First-principles data

Q: What does RPBE give for the point defect Co_Ni in Ni2Si (No. 62) (Ni site, Wyckoff 4c, nearest neighbor Si, d_NN = 2.32 Å) (remark: not checked against measurements)?
A: The formation energy relative to that of Co's most stable site (extreme Ni-rich limit, where a native defect costs no energy) is 0.07 eV, the formation energy relative to that of Co's most stable site (extreme Si-rich limit, where a native defect costs no energy) is 0.07 eV and the formation energy relative to that of Co's most stable site (chemical potentials midway between their two extremes) is 0.07 eV.

Task: estimate the GGA-PBEsol result for Co on Al's site in Ni2Al3 (P-3m1) (the 2d Al site) (remark: not checked against measurements).
Answer: formation energy relative to that of Co's most stable site (extreme Ni-rich limit, where a native defect costs no energy) 2.00 eV, formation energy relative to that of Co's most stable site (extreme Al-rich limit, where a native defect costs no energy) 3.38 eV and formation energy relative to that of Co's most stable site (chemical potentials midway between their two extremes) 2.61 eV

Q: What does GGA-PBEsol give for the point defect Co_Al in AlNi (No. 221) (remark: not checked against measurements)?
A: The formation energy relative to that of Co's most stable site (extreme Ni-rich limit, where a native defect costs no energy) is 0.38 eV, the formation energy relative to that of Co's most stable site (extreme Al-rich limit, where a native defect costs no energy) is 2.38 eV and the formation energy relative to that of Co's most stable site (chemical potentials midway between their two extremes) is 1.38 eV.

Q: What does RPBE give for the point defect Co_Ti in TiAl3 (No. 139) (Al3Ti-type structure) (remark: not checked against measurements; it's magnetic in only some functionals)?
A: The formation energy relative to that of Co's most stable site (extreme Al-rich limit, where a native defect costs no energy) is 0.00 eV, the formation energy relative to that of Co's most stable site (extreme Ti-rich limit, where a native defect costs no energy) is 0.73 eV and the formation energy relative to that of Co's most stable site (chemical potentials midway between their two extremes) is 0.00 eV.

Q: What does GGA-PBEsol give for the point defect Co_Si in NbSi2 (No. 180) (remark: not checked against measurements)?
A: The formation energy relative to that of Co's most stable site (extreme Nb-rich limit, where a native defect costs no energy) is 0.00 eV, the formation energy relative to that of Co's most stable site (extreme Si-rich limit, where a native defect costs no energy) is 3.87 eV and the formation energy relative to that of Co's most stable site (chemical potentials midway between their two extremes) is 0.60 eV.